When the etch step (*O)2SiF2 + F(g) → (*O)SiF3 + *O• (F• breaking the Si-O back bond, from the Si side) on a-SiO2 with an areal fluorine density of 4.1×10¹⁴ cm⁻² (initial bond lengths at one Si site: Si–F 1.56 and 1.58 Å, Si–O 1.60 and 1.61 Å, cell area 1.45 nm²) is calculated with transition-state theory on r2SCAN+rVV10 (remark: this method missed its lab check on barriers; one patch of a glass that a learned potential made; one site of one small amorphous model; semilocal DFT tends to lower or remove radicals' barriers; the surface is metastable, as it has a lower form), the log10 k (k in s⁻¹) at 25 °C, starting from the adsorbed state is 10.8, the log10 k (k in s⁻¹) at 250 °C, starting from the adsorbed state is 11.3 and the log10 k (k in s⁻¹) at 600 °C, starting from the adsorbed state is 11.6.